Computed values

## Cd3ZnS3Se (Imm2)
r²SCAN results
energy of formation: -0.83 eV per atom

## Ga4GeTe8 (C2/m)
r²SCAN results
remark: doubtful: it includes the strain energy of another functional's geometry
energy of formation: -0.16 eV per atom

## TaVTe8 (P422), +2.4% biaxial strain in the (110) plane
GGA-PBE results
density of states within about 0.2 eV of the Fermi level: 0.284 states/eV per atom
spin polarisation near the Fermi level: -0.98 %
largest spin moment on one atom: 0.904 μB
energy relative to the unstrained cell: 7.220 meV/atom
mean in-plane stress, positive in tension: 1.536 GPa

## Pb2ZnSe2Te (Immm)
PET-OMat-S (machine-learned potential) results
remark: without LO-TO splitting
top optical phonon: 118 cm⁻¹

## W2ZnCdO8 (P2)
GGA-PBEsol results
bulk modulus: 139 GPa

## TiZrPb2O6 (Pmm2), -1% biaxial strain in the (010) plane
RPBE results
remark: doubtful: it includes the strain energy of another functional's geometry
energy relative to the unstrained cell: 5.564 meV/atom

## Zr3HfN4 (P-3m1), P-3m1 order with 12% unlike pairs
PET-OMat-S (machine-learned potential) results
energy of formation: -1.77 eV per atom

## GaSbCl (P-3m1)
vdW-DF-C09 results
density of states within about 0.2 eV of the Fermi level: 0.364 states/eV per atom

## TlGeI3 (R3m)
PET-OMat-S (machine-learned potential) results
remark: without LO-TO splitting
top optical phonon: 146 cm⁻¹

## Mn3PrC2 (P6/mmm)
PET-OMat-S (machine-learned potential) results
volume: 11.3 Å³ per atom

## ZnCdSSe (P3m1), -2.25% biaxial strain in the (0001) plane
PET-OMat-S (machine-learned potential) results
remark: without LO-TO splitting
top optical phonon: 263 cm⁻¹

## HfPbO2S (P4/mmm), at 10 GPa
rev-vdW-DF2 results
mean electron mass: 0.16 electron masses